DFT results

When Ir (100) (Fm-3m) on Cu3Au (100) (Pm-3m), fit 2 is calculated with r2SCAN+rVV10, the interfacial work of separation is 5.40 J/m², the shortest nearest-neighbour distance across the interface is 2.64 Å and the work function of Ir minus that of Cu3Au is 1.16 eV.
We ran r2SCAN+rVV10 on Hf3Si2 (100) (P4/mbm) on CaO (100) (Fm-3m) (remark: this method failed a lab check: work of separation) and found that its interfacial work of separation is 1.25 J/m².
When Fm-3m Ag(111) on Fddd TiSi2(010) is calculated with r2SCAN+rVV10, the interfacial work of separation is 2.27 J/m², the shortest nearest-neighbour distance across the interface is 2.51 Å and the work function of Ag minus that of TiSi2 is 0.0494 eV.
We ran r2SCAN+rVV10 on Ru (0001) (P63/mmc) on PdHg (101) (P4/mmm), fit 4 and found that its interfacial work of separation is 3.02 J/m², its shortest nearest-neighbour distance across the interface is 2.61 Å and its work function of Ru minus that of PdHg is 0.516 eV.
When RbLaS2 (10-14) (R-3m) on SrTiO3 (100) (Pm-3m) is calculated with r2SCAN+rVV10, the interfacial work of separation is 0.794 J/m², the shortest nearest-neighbour distance across the interface is 2.44 Å and the interface dipole potential step ΔV is -0.491 eV.
When SnO2 (101) (P42/mnm) on BaGeO3 (001) (P212121) is calculated with r2SCAN+rVV10, the interfacial work of separation is 1.37 J/m², the shortest nearest-neighbour distance across the interface is 2.13 Å and the interface dipole potential step ΔV is 2.83 eV.
When FeNi (001) (P4/mmm) on SrSnO3 (010) (Pnma) is calculated with r2SCAN+rVV10 (remark: this method failed a lab check: work of separation), the interfacial work of separation is 2.59 J/m².
When SrSnO3 (010) (Pnma) on SrTiO3 (100) (Pm-3m) is calculated with r2SCAN+rVV10, the interfacial work of separation is 2.97 J/m², the shortest nearest-neighbour distance across the interface is 1.95 Å and the interface dipole potential step ΔV is -2.65 eV.
We ran r2SCAN+rVV10 on Cs (110) (Im-3m) on Mo2N (101) (I41/amd), fit 4 and found that its interfacial work of separation is 0.965 J/m², its shortest nearest-neighbour distance across the interface is 3.05 Å and its work function of Cs minus that of Mo2N is -1.77 eV.
We ran r2SCAN+rVV10 on ZnTe (111)A (F-43m) on Ge2Sb2Te5 (0001) (P-3m1), fit 2 and found that its interfacial work of separation is 0.370 J/m², its shortest nearest-neighbour distance across the interface is 2.96 Å and its interface dipole potential step ΔV is 0.347 eV.
When AlSb (110) (F-43m) on RbTmO2 (10-14) (R-3m) is calculated with r2SCAN+rVV10, the interfacial work of separation is 0.679 J/m², the shortest nearest-neighbour distance across the interface is 1.76 Å and the interface dipole potential step ΔV is 2.41 eV.
We ran r2SCAN+rVV10 on BaS (100) (Fm-3m) on Ba5Sb4 (100) (Cmce), fit 2 and found that its interfacial work of separation is 0.452 J/m², its shortest nearest-neighbour distance across the interface is 3.26 Å and its interface dipole potential step ΔV is -1.44 eV.
We ran r2SCAN+rVV10 on Ru (0001) (P63/mmc) on SnO2 (100) (P42/mnm), fit 3 (remark: this method failed a lab check: work of separation) and found that its interfacial work of separation is 2.28 J/m².
When HoAs (100) (Fm-3m) on NaAlF4 (010) (Cmcm) is calculated with r2SCAN+rVV10 (remark: this method failed a lab check: work of separation), the interfacial work of separation is 0.295 J/m².
We ran r2SCAN+rVV10 on CoO (100) (Fm-3m) on Zn2SnO4 (001) (Imma) [spinel (100)] and found that its interfacial work of separation is 2.48 J/m², its shortest nearest-neighbour distance across the interface is 2.07 Å and its interface dipole potential step ΔV is -0.205 eV.
We ran r2SCAN+rVV10 on SrSe (100) (Fm-3m) on Sr3SiO5 (101) (P4/ncc) and found that its interfacial work of separation is 0.796 J/m², its shortest nearest-neighbour distance across the interface is 2.35 Å and its interface dipole potential step ΔV is 0.318 eV.
We ran r2SCAN+rVV10 on TiIr3 (110) (Pm-3m) on CaZrO3 (100) (Pnma) (remark: this method failed a lab check: work of separation) and found that its interfacial work of separation is 2.44 J/m².
We ran r2SCAN+rVV10 on TiO2 (101) (I41/amd) on HfSe3 (001) (P21/m) and found that its interfacial work of separation is 0.302 J/m², its shortest nearest-neighbour distance across the interface is 3.09 Å and its interface dipole potential step ΔV is 0.343 eV.
We ran r2SCAN+rVV10 on Fd-3m LaRu2(100) on Fm-3m CaS(100) (remark: this method failed a lab check: work of separation) and found that its interfacial work of separation is 1.30 J/m².
We ran r2SCAN+rVV10 on TiN (100) (Fm-3m) on CaSnF6 (01-12) (R-3) (remark: this method failed a lab check: work of separation) and found that its interfacial work of separation is 1.00 J/m².
When CaZrO3 (001) (Pnma) on YScO3 (001) (Pnma) is calculated with r2SCAN+rVV10, the interfacial work of separation is 3.22 J/m², the shortest nearest-neighbour distance across the interface is 2.08 Å and the interface dipole potential step ΔV is -0.116 eV.
When HfO2 (100) (Pca21) on ScAlN2 (010) (Pmc21) [wurtzite (10-10)] is calculated with r2SCAN+rVV10, the interfacial work of separation is 2.10 J/m², the shortest nearest-neighbour distance across the interface is 2.06 Å and the interface dipole potential step ΔV is 1.90 eV.
When MgBr2 (0001) (P-3m1) on IrF3 (0001) (R-3c) is calculated with r2SCAN+rVV10, the interfacial work of separation is 0.249 J/m², the shortest nearest-neighbour distance across the interface is 2.51 Å and the interface dipole potential step ΔV is -2.18 eV.
We ran r2SCAN+rVV10 on CdCl2 (0001) (R-3m) on CaZn2P2 (0001) (P-3m1) and found that its interfacial work of separation is 0.317 J/m², its shortest nearest-neighbour distance across the interface is 2.82 Å and its interface dipole potential step ΔV is -0.425 eV.
When CoB (210) (Pnma) on CaSnO3 (010) (Pnma) is calculated with r2SCAN+rVV10 (remark: this method failed a lab check: work of separation), the interfacial work of separation is 1.85 J/m².
We ran r2SCAN+rVV10 on Pnma TcP3(100) on Pcca BiGaO3(001) and found that its interfacial work of separation is 1.39 J/m², its shortest nearest-neighbour distance across the interface is 1.56 Å and its interface dipole potential step ΔV is 0.205 eV.
We ran r2SCAN+rVV10 on GaSb (110) (F-43m) on MgO (100) (Fm-3m) and found that its interfacial work of separation is 0.273 J/m², its shortest nearest-neighbour distance across the interface is 3.26 Å and its interface dipole potential step ΔV is 0.104 eV.
When LiF (100) (Fm-3m) on La2O2Se (01-11) (P-3m1) is calculated with r2SCAN+rVV10, the interfacial work of separation is 0.381 J/m², the shortest nearest-neighbour distance across the interface is 1.99 Å and the interface dipole potential step ΔV is -0.467 eV.
When Fm-3m BaF2(110) on F-43m BN(110) is calculated with r2SCAN+rVV10, the interfacial work of separation is 0.827 J/m², the shortest nearest-neighbour distance across the interface is 1.48 Å and the interface dipole potential step ΔV is -2.60 eV.
We ran r2SCAN+rVV10 on Fm-3m Au(111) on Fm-3m SrS(100) (remark: this method failed a lab check: work of separation) and found that its interfacial work of separation is 0.878 J/m².
When KCl (110) (Fm-3m) on Ba4Ta2O9 (0001) (P63/m), fit 2 is calculated with r2SCAN+rVV10, the interfacial work of separation is 0.747 J/m², the shortest nearest-neighbour distance across the interface is 2.46 Å and the interface dipole potential step ΔV is 1.36 eV.
When B6As (01-12) (R-3m) on V2O5 (001) (P21/m) is calculated with r2SCAN+rVV10, the interfacial work of separation is 1.52 J/m², the shortest nearest-neighbour distance across the interface is 1.39 Å and the interface dipole potential step ΔV is -2.15 eV.